{"compound": "CH3O adsorbed on Mo(110) with an Cl precoverage of 8.9 nm⁻²", "system": "lateral cell area: 1.12 nm²", "method": "rev-vdW-DF2", "remark": "the layer rearranges into a higher form than its reference, and a lower one may exist", "minimum adsorbate–surface O–Mo distance [Å]": 2.14, "C–H bond distance in the adsorbate [Å]": 1.10, "C–O bond distance in the adsorbate [Å]": 1.45}
{"compound": "CO2* → CO* + O* on the Sc/Si-terminated ScSi(010) surface (lattice constants c < a < b)", "method": "RPBE//rev-vdW-DF2", "remark": "the saddle has no imaginary mode on a rigid slab", "Ea from the adsorbed reactant [eV]": 0.83, "TS energy vs. gas-phase reactant [eV]": -0.56}
{"compound": "polar orthorhombic HfO2 (space group Pca2_1) with 6.25% of the cations replaced by Al and 6.25% by Ta", "system": "(001)-oriented film at -2% epitaxial strain, biaxial, one Hf28Al2Ta2O64 special quasirandom structure, uniform switching in which polar layers become spacers and vice versa", "method": "r2SCAN+rVV10", "mean displacement of the anion sublattice relative to the cation sublattice [Å]": 0.556, "effective charge of an anion over its travel [e]": -2.03}
{"compound": "wurtzite ZnO", "space_group": "P63mc", "system": "Pt on Zn's site, charge -1, spin 1/2, about Cs symmetry, nucleus: Zn with 4 O at 1.95 to 2.02 Å, 3.73 Å from the atom with the most spin", "method": "HSE06 hybrid DFT", "remark": "the isotropic part lacks core polarization", "isotropic hyperfine coupling constant of ⁶⁷Zn [MHz]": 7.69, "Zn-67 anisotropic HFCC A_dip (A∥ = A_iso + 2A_dip) [MHz]": 0.69}